Computed values

At the MVS level, tetragonal Al5P2As3 (I-4m2) (at 3 GPa) shows a calculated Eg (direct) of 2.139 eV. At the r2SCAN+rVV10 level, 2H-WTe2 (P63/mmc) (+1.6% biaxial strain in the (0001) plane) shows a calculated band-gap energy of 0.80 eV. As measured, WTe2 (1T', 6-layer polytype) has a band gap of 0.06 eV (quantum spin Hall monolayer on bilayer graphene/6H-SiC, ARPES). At the PBEsol level, orthorhombic Cu2SrO3 (Cmmm) (remark: without LO-TO splitting) shows an ω_max(Γ) of 609 cm⁻¹. At the MACE-MPA-0 (machine-learned potential) level, monoclinic VCa5O6 (C2/m) (-2% uniaxial strain along [010]) (remark: not the ground state) shows an average volume per atom of 13.4 Å^3/atom. According to HSE06, tetragonal MgCaSbH (P4/nmm) (on the lattice of CaMgBiH) (remark: without LO-TO splitting) has an ω_max(Γ) of 774 cm⁻¹. At the PBEsol level, monoclinic Zn3Mg3S2Te3Se (Cm) (-1% uniaxial strain along [010]) shows a lowest Γ-point phonon frequency excluding acoustic modes (imaginary reported as negative) of 32.69 cm⁻¹, an average ε∞ of 6.413 and a direction-averaged n(0) of 2.533. According to PBEsol, orthorhombic Ta2WNbSi4 (Pmm2) (remark: doubtful: it relaxed to a cell whose proportions differ from the given one's by over 8%) has an average volume per atom of 15.4 Å^3/atom. According to r2SCAN, monoclinic SnTi2Ca2SiO10 (C2) (+2.25% biaxial strain in the (010) plane, other dimensions held) (remark: without LO-TO splitting) has an ω_max(Γ) of 903 cm⁻¹. At the MACE-MPA-0 (machine-learned potential) level, L10 CoPt (P4/mmm) (remark: without LO-TO splitting) shows an ω_max(Γ) of 189 cm⁻¹. According to PET-OMat-S (machine-learned potential), SrPtWO6 (P312) (remark: without LO-TO splitting) has an ω_max(Γ) of 735 cm⁻¹. According to BEEF-vdW, tetragonal SnNi6Nb (P4/mmm) has a ΔEf of -0.24 eV/atom. According to HSE06, orthorhombic Nb3TaAsSb3 (Pmm2) has a calculated band-gap energy of 0.00 eV. At the r2SCAN level, tetragonal Ni2NbSi2 (I4/mmm) (on the lattice of ZrNi2Si2) shows a near-Fermi-level density of states (DOS, window half-width ≈ 0.2 eV) of 0.538 states/eV per atom. According to MACE-MPA-0 (machine-learned potential), orthorhombic PtTi5 (Cmmm) has a G_Hill of 33.77 GPa, a Young's modulus E in the Hill approximation of 92.97 GPa, a Poisson's ratio (Hill) of 0.377, a vL (polycrystal) of 4.817 km/s, a S-wave velocity of the polycrystalline material of 2.144 km/s and an elastic Debye temperature θD of 283.7 K. At the PET-MAD-S 1.6+D3(BJ) (machine-learned potential) level, monoclinic indium monoselenide (C2/m) shows an average volume per atom of 26.9 Å^3/atom. At the PBEsol on HSE06 bands with spin–orbit coupling level, orthorhombic Al4AsP3 (Amm2) shows an isotropic average of the electron mobility at T = 300 K of 647.9 cm2/V·s and a hole mobility at 300 K averaged over x, y and z of 165.4 cm2/V·s. According to WC, triclinic silver(II) sulfate (P-1) (+3% biaxial strain in the (010) plane) has a near-Fermi-level density of states (DOS, window half-width ≈ 0.4 eV) of 0.325 states/eV per atom, a strain energy per atom of 2.753 meV per atom and an average in-plane stress (tensile positive) of 1.104 GPa. According to HSE06, rhombohedral silver tantalate (R-3c) has a calculated band-gap energy of 3.48 eV. According to r2SCAN, orthorhombic Al2GaP3 (Imm2) (+2% uniaxial strain along [100]) has a lowest Γ-point phonon frequency excluding acoustic modes (imaginary reported as negative) of 121.2 cm⁻¹, a κl,avg (300 K) of 44.00 W/m-K and a mean κ_lat of the monoisotopic crystal at T = 300 K of 45.16 W/m-K. At the rSCAN level, LiMgTlO3 (Imm2) (remark: doubtful: it includes the strain energy of another functional's geometry) shows a ΔEf of -1.85 eV/atom. At the PBEsol level, orthorhombic Al2GaBAs4 (Pmm2) shows an average volume per atom of 20.2 Å^3/atom. At the LDA level, SiGe (P63mc) shows a lowest Γ-point phonon frequency excluding acoustic modes (imaginary reported as negative) of 61.23 cm⁻¹. At the DD-RSH-CAM level, orthorhombic MgCa3O4 (Cmmm) (+1.6% uniaxial strain along [001]) shows a calculated Eg (direct) of 7.259 eV. According to r2SCAN, rhombohedral Zr2Si3C4Ge (R3m) (at 6 GPa) has a lowest Γ-point phonon frequency excluding acoustic modes (imaginary reported as negative) of 36.34 cm⁻¹.